DFT results

1. CH$_3$CHI on Ru(0001): rev-vdW-DF2 shortest bond from adsorbate C to surface Ru 2.42 Å, shortest bond from adsorbate H to surface Ru 1.93 Å, shortest bond from adsorbate I to surface Ru 2.72 Å, longest C-H bond length within the adsorbate 1.22 Å, C-C bond length within the adsorbate 1.40 Å, C-I bond length within the adsorbate 2.10 Å